{"compound": "amorphous phase of InGaZnO4 (270 K/ps quench)", "system": "O atom (bonded to 1 Ga and 3 Zn at 1.90 to 2.16 Å), defect-free, quenched sample 1", "method": "LAK on r2SCAN geometries", "remark": "such values missed their lab check; a learned potential made the glass", "NQCC C_Q for ¹⁷O [MHz]": -4.32}